DFT results

r²SCAN+rVV10 gives a free-standing (0001) film of 4 cation layers cut from hexagonal (P-3m1) La2O3 (2×2 slab supercell, top and bottom each binding 7 H<sub>2</sub>O per 53 Å² cell, (hkl) in the 3.9 × 3.9 × 6.1 Å setting) (remark: not checked against measurements; the film left that phase as it relaxed, and what it became depends on the search; the phase may yet survive in DFT) a half the slab's total excess 2D stress along the 7.86 Å lattice vector (tensile positive) of -2.04 N/m, an excess stress per surface transverse to the 7.86 Å cell edge (positive values tensile) of -1.69 N/m and an absolute in-plane excess shear stress per surface parallel to the 7.86 Å cell edge of 0.08 N/m.
LAK on r²SCAN geometries predicts that an O atom (bonded to 2 In and 1 Ga; 3.23 Å from the defect) at interstitial H (charge -1; as H on metal; nearest metals In at 1.9 Å, In at 2.2 Å, In at 2.5 Å, In at 2.6 Å and Zn at 3.2 Å) in amorphous In-Ga-Zn oxide (In:Ga:Zn = 4:1:1) (remark: such values missed their lab check; a learned potential made the glass; usually not the lowest form at this charge; includes a lasting rearrangement of the glass) has a C_Q(¹⁷O) of 4.78 MHz.
r²SCAN+rVV10 predicts that a freestanding (011)-oriented HfO<sub>2</sub> thin film 4 cation layers thick, cut from the ferroelectric orthorhombic Pca2_1 phase (polar axis along c, 3 H<sub>2</sub>O adsorbed on each surface and 1 H⁺ transferred from the positive to the negative surface per 37 Å² cell) (remark: not checked against measurements) has an average bond length in cation layer 1 from the positive polar surface of 2.105 Å, an average bond length in cation layer 2 from the positive polar surface of 2.142 Å, an average bond length in cation layer 3 from the positive polar surface of 2.129 Å and an average bond length in cation layer 4 from the positive polar surface of 2.110 Å.
rev-vdW-DF2//r²SCAN+rVV10 gives the reaction N-SiHCl2* + NH3 → N-SiHCl(NH2)* + HCl (co-reactant's ligand exchange; following N-H* + SiHCl3 → N-SiHCl2* + HCl; the grafted Si is bonded to one NH of the surface) on NH<sub>2</sub>/NH-terminated β-Si<sub>3</sub>N<sub>4</sub>(0001) (6.0 NH<sub>2</sub> nm⁻², 6.0 NH nm⁻²) (in-plane supercell area 1.50 nm²) (remark: not checked against measurements) a reactant adsorption energy (negative if bound) of -0.35 eV, a reaction energy after desorption of the gaseous product, relative to the separated reactants of 0.47 eV, a reaction energy for the lowest-energy site found, between separated reactants and separated products of 0.41 eV, a ΔE<sub>rxn</sub> from the separated reactants to the adsorbed products, prior to desorption of 0.04 eV and an energy needed to release the adsorbed product into the gas phase of 0.43 eV.
harmonic transition-state theory on rev-vdW-DF2 predicts that removal of the CH<sub>3</sub>C(CH<sub>2</sub>)CHC(CH<sub>2</sub>)CH<sub>2</sub> ligand from adsorbed Ru(CH<sub>3</sub>C(CH<sub>2</sub>)CHC(CH<sub>2</sub>)CH<sub>2</sub>) on Ru(10-15) to form Ru* + CH<sub>3</sub>C(CH<sub>2</sub>)CHC(CH<sub>2</sub>)CH<sub>2</sub>* (remark: this method missed its lab check on barriers; an earlier saddle may be higher; no saddle, and the path may rise further) has a decadic logarithm of the forward rate coefficient in s⁻¹ at 200 °C of 6.7, a decadic logarithm of the forward rate coefficient in s⁻¹ at 300 °C of 7.7, a decadic logarithm of the forward rate coefficient in s⁻¹ at 400 °C of 8.5 and a log10 of the reverse rate coefficient in s⁻¹ per surface site at 300 °C, for unit coverages of the reacting species of 6.1.
harmonic transition-state theory on r²SCAN+rVV10//rev-vdW-DF2 predicts that splitting of CC(O)CO* into co-products CCO* and CO* on the (111) face of molybdenum (remark: the same calculation in rev-vdW-DF2 missed its lab check on barriers) has a decadic logarithm of the forward rate coefficient in s⁻¹ at 200 °C of 7.2, a decadic logarithm of the forward rate coefficient in s⁻¹ at 300 °C of 8.3, a decadic logarithm of the forward rate coefficient in s⁻¹ at 400 °C of 9.1 and a log10 of the reverse rate coefficient in s⁻¹ per surface site at 300 °C, for unit coverages of the reacting species of 1.5.
r²SCAN-D4//ωB97X-D3(BJ) gives gaseous SiBr4 (name: silicon tetrabromide) an IP_ad of 10.10 eV.
r²SCAN gives an O atom (bonded to 4 In; 3.24 Å from the defect) at an O vacancy holding two H (charge 0; as two H on metals; the missing O was bonded to 1 In, 1 Ga and 1 Zn; nearest metals Zn at 2.6 Å, In at 2.6 Å, Ga at 2.7 Å, Zn at 2.9 Å and Zn at 3.2 Å) in InGaZnO<sub>4</sub> (amorphous, low density, 5.53 g/cm³) (remark: not checked against measurements; a learned potential made the glass; with the core hole its sign may differ) an initial-state O 1s core-level binding energy shift relative to the O average in the defect-free film of -0.19 eV and an initial-state O 1s core-level binding energy shift relative to the same atom in the defect-free structure of -0.27 eV.
ωB97M-V//ωB97X-D3(BJ) predicts that the gas-phase dissociation NHEt⁺ (rearranged) → CH2=NH + CH3⁺ (parent molecule: ethylaminyl radical) (remark: not checked against measurements) has a fragmentation energy at 0 K of 5.35 eV.
LAK on r²SCAN geometries predicts that a Ga atom (bonded to 4 O at 1.84 to 1.89 Å) in a-In–Ga–Zn–O with cation ratio In:Ga:Zn = 3:2:1 (no defects, quench #1) (remark: such values missed their lab check; a learned potential made the glass) has a gallium-71 quadrupolar coupling C_Q of 19.6 MHz.
HSE06 on r²SCAN geometries gives a Zn atom (bonded to 4 O at 1.97 to 2.05 Å) in a-In–Ga–Zn–O with cation ratio In:Ga:Zn = 2:1:3 (no defects, quench #2) (remark: such values missed their lab check; a learned potential made the glass; the sign means little, as η is near 1) a ⁶⁷Zn C_Q of -11.4 MHz.
r²SCAN ΔSCF on r²SCAN+rVV10 geometries gives a Si atom (bonded to O and 3 C) of intact adsorbed SiMe3(OMe) on amorphous Al2O3 with 7.2 OH per nm² (coverage 0.90 per nm²) (remark: not checked against measurements; one small patch, and a learned potential made the glass; the surface is metastable, as it has a lower form) a core-level Si 2p3/2 binding-energy shift (relative to Si bonded to O and 3 C in gaseous SiMe3(OMe)) of 0.49 eV, an initial-state part of the Si 2p3/2 shift (relative to Si bonded to O and 3 C in gaseous SiMe3(OMe)) of 1.26 eV and a final-state (screening) part of the Si 2p3/2 shift (relative to Si bonded to O and 3 C in gaseous SiMe3(OMe)) of -0.77 eV.
CCSD(T)//ωB97X-D3(BJ) predicts that gaseous MgCl(OiPr) (name: chloro(isopropoxo)magnesium) (remark: not checked against measurements) has a first vertical ionization energy of 9.84 eV, an IP_ad of 9.31 eV, a vertical electron affinity EA_v of 0.21 eV, an EA (adiabatic) of 0.73 eV and a VDE of the anion of 1.62 eV.
r²SCAN+rVV10 gives the reaction SiH2Cl* → SiHCl* + H* (decomposition of an adsorbed fragment; the group's H moves to a surface Si atom that is two bonds from its site, and its Si atom bonds to a surface Si atom that is two bonds from its site) at the two atoms of one dimer (Si-SiH2Cl and Si-Cl) on otherwise adsorbate-free Si(001)-2×1 at −3.0% in-plane strain (in-plane supercell area 2.22 nm²) (remark: a state with two lone dangling bonds may have a lower, spin-polarized form) a d(H-Si) of the new bond, product of 1.49 Å and a d(Si-Si) of the new bond, product of 2.38 Å.
r²SCAN predicts that a V_O defect in the TaN(001)–m-HfO<sub>2</sub>(001)–TaN(001) sandwich (2.0 angstrom from the electrode's outer atomic plane at interface no. 1, bonding partners 2 Hf and 1 Ta, 7.5×10¹³ per square centimetre) (remark: one site in one model; the defect moves or rebonds away from this site; not checked against measurements) has a defect formation energy at the electrode Fermi level, referenced to O<sub>2</sub> molecules of 4.99 eV, a scavenging energy for moving this site's O to an interstitial site inside the electrode (negative = favourable) of 2.68 eV, an oxygen scavenging energy of this site, with the O filling an existing N vacancy of the electrode (negative = favorable) of 2.27 eV and a ΔE for O transfer from this site to the nearest interface (negative = exothermic) of -1.37 eV.
GGA-PBEsol gives wurtzite AlN co-doped with Mg (8.33% of cation sites) and Ti (8.33% of cation sites) ((0001) epitaxial film, -2% biaxial strain, alloy modeled by one Al<sub>40</sub>Mg<sub>4</sub>Ti<sub>4</sub>N<sub>48</sub> SQS) (remark: not checked against measurements) a piezoelectrically stiffened longitudinal sound velocity along the c axis of 10.37 km s⁻¹.